Calculated properties

When tetragonal LaNi2B2N (space group I4/mmm) is calculated with r2SCAN, the density is 7.13 g/cm3, the energy above the convex hull of competing phases is 72 meV/atom, the cohesion energy is 5.84 eV/atom and the total density of states (TDOS) at EF is 0.53 per eV per atom.
When monoclinic Ga12P10Se2S (space group P21) is calculated with r2SCAN, the heat of formation is -0.57 eV/atom.
We ran r2SCAN on tetragonal zircon BiVO4 and found that its calculated Kane energy at the minimum direct band gap is 2.18 eV.
We ran r2SCAN on hexagonal LuNbN2 (space group P63/mmc) and found that its density is 10.55 g/cm3, its energy above the convex hull of competing phases is -39 meV/atom and its cohesion energy is 6.83 eV/atom.